Calculated properties

| formula | symmetry | system | method | remark | result |
|---|---|---|---|---|---|
| SnSb2Te4 | R-3m, No. 166 | iodine-for-tellurium substitution (3-fold site), on 1 of 16 sublattice sites | HSE | doubtful: it includes the strain energy of another functional's geometry | substitutional energy 0.52 eV |
| orthorhombic silicon disulfide | - | antimony-for-silicon substitution, on 1 of 12 sublattice sites | LDA | - | net spin magnetization integrated over the cell 1 μ_B; maximum local spin moment 0.298 μ_B |
| CdAlBiTe | R3m, No. 160 | - | GGA-PBEsol | doubtful: the gap is so narrow that the bands may be crossed or inverted | calculated electronic band gap 0.06 eV |
| manganese monoboride(1 0 0) surface | Cmcm, No. 63 | 5.8 Å slab | GGA-PBEsol | - | WF 4.54 eV |